With HSE06+BSE, we obtain for Ra3SrO4 (Cmmm) a refractive index at 589 nm with excitons of 2.104.